Computed values

## rock-salt TlI(001), film 7.1 angstroms in thickness
revPBE results
E$_{vac}$ − E$_{CBM}$: 2.50 eV
experiment: TlI (Cmcm): electron affinity = 3 eV

## Pt$_{4}$ScCa in F$\bar{4}$3m, Sr-on-Ca substitution, 1 in every 4 substituted
r2SCAN meta-GGA results
DOS near E$_{F}$ (about ±0.4 eV): 0.627 states/eV per atom

## ZnMgO$_{2}$(11$\bar{2}$0) in P3m1, film 4.9 angstroms in thickness
r2SCAN meta-GGA results
surface formation energy: 1.38 J m-2

## TiO$_{2}$-B(001), film 19.0 angstroms in thickness
DFT (PBE) results
surface formation energy: 0.39 J m-2
experiment: TiO2 (rutile, P42/mnm): mean surface energy = 2.2 J/m² (anhydrous surface)

## NaCl-type CsCl(110), film 7.5 angstroms in thickness
HSE06+D3(BJ) results
E$_{vac}$ − E$_{CBM}$: 1.23 eV

## TiHfSi(001) in Cmcm, film 8.6 angstroms in thickness
DFT (PBEsol) results
DOS near E$_{F}$ (about ±0.2 eV): 1.290 states/eV per atom

## In$_{3}$P$_{2}$As(11$\bar{2}$0) in P3m1, film 10.5 angstroms in thickness
PW91 results
ionization potential (IP): 5.09 eV

## InHg in R$\bar{3}$m, at a (0001) biaxial strain of +2.4%
DFT (PBEsol) results
DOS near E$_{F}$ (about ±0.4 eV): 0.426 states/eV per atom